1. D022 tantalum trialuminide: r2SCAN total solar absorptance of a smooth, flat surface 48 %, negative of the ratio of the real to the imaginary part of the permittivity at 633 nm 0.00, R(633 nm) 54 %, T_vis (10 nm film) 15 %
2. Cu5Zn4Ga (No. 12): r2SCAN total solar absorptance of a smooth, flat surface 22 %, negative of the ratio of the real to the imaginary part of the permittivity at 800 nm 6.26, R(800 nm) 94 %, visible light transmittance of a film 10 nm thick 39 %, absolute reflectance anisotropy between polarizations at 800 nm 1 points, ω_p,mid/ω_p,max (principal values) 0.99